Calculated properties

Task: estimate the PET-OMat-S (machine-learned potential) result for Y6Bi3TeSe2 (C2/m).
Answer: average volume per atom 28.7 Å^3/atom

Q: What does r²SCAN give for the point defect Ir(La)^{0} in lanthanum iridium gallium arsenide La2Ir4GaAs3 (P-4m2) (cell size N_atoms = 30)?
A: The mean density of states in a window of roughly ±0.4 eV centred on EF is 0.488 states/eV per atom.

Q: What does GGA-PBEsol give for Nb5Au intermetallic (Cmmm)?
A: The mean density of states in a window of roughly ±0.4 eV centred on EF is 0.917 states/eV per atom.

Q: What does GGA-PBEsol give for the (10-11) surface of palladium telluride Pd2Te3 (R-3c) (8.6 Å thick film)?
A: The specific surface energy is 0.57 J/m2.